Calculated properties

Task: estimate the GGA-PBEsol result for epsilon1-Cu₃Ge (No. 59) ((001)-plane biaxial strain: +1.5%, cell clamped out of plane) (remark: without LO-TO splitting).
Answer: top zone-centre optical mode 224 cm⁻¹

Q: What does HSE06 hybrid DFT give for orthorhombic Hf₂TaN (hafnium tantalum nitride) (No. 65) (remark: without LO-TO splitting)?
A: The top zone-centre optical mode is 679 cm⁻¹.

Q: What does PET-OMAD-S (machine-learned potential) give for orthorhombic Cd₃Cu intermetallic (No. 25) (remark: without LO-TO splitting)?
A: The top zone-centre optical mode is 182 cm⁻¹.

Q: What does SevenNet-0+D3(BJ) (machine-learned potential) give for rhombohedral Cs₃Rb₂AgSb₂ (cesium rubidium silver antimonide) (No. 166) (remark: without LO-TO splitting)?
A: The top zone-centre optical mode is 172 cm⁻¹.

Task: estimate the MACE-MPA-0 (machine-learned potential) result for InGa2AlSb4 (Amm2) (-2% biaxial strain in the (100) plane) (remark: without LO-TO splitting).
Answer: top zone-centre optical mode 293 cm⁻¹

Q: What does r2SCAN meta-GGA give for tetragonal PbGe₂SSeTe (No. 107) (remark: without LO-TO splitting)?
A: The top zone-centre optical mode is 251 cm⁻¹.

Task: estimate the r2SCAN meta-GGA result for tetragonal PbGaAlSe₄ (lead gallium aluminum selenide) (No. 125) (remark: without LO-TO splitting).
Answer: top zone-centre optical mode 397 cm⁻¹

Q: What does HSE06 hybrid DFT give for hexagonal InYAl intermetallic (No. 194) (remark: without LO-TO splitting)?
A: The top zone-centre optical mode is 289 cm⁻¹.

Task: estimate the WC result for rhombohedral K₃Cu₃P₂ (potassium copper phosphide) (No. 166) (remark: without LO-TO splitting).
Answer: top zone-centre optical mode 383 cm⁻¹

Q: What does r2SCAN meta-GGA give for tetragonal YNiCdSi₂ (yttrium nickel cadmium silicide) (No. 119) (lattice parameters set to YNiZnSi₂ values) (remark: without LO-TO splitting)?
A: The top zone-centre optical mode is 558 cm⁻¹.

Task: estimate the GGA-PBEsol result for cubic MnCo₇ intermetallic (No. 225) (remark: without LO-TO splitting).
Answer: top zone-centre optical mode 284 cm⁻¹

Q: What does GGA-PBEsol give for hexagonal MgY₂B₆ (magnesium yttrium boride) (No. 191) (remark: without LO-TO splitting)?
A: The top zone-centre optical mode is 661 cm⁻¹.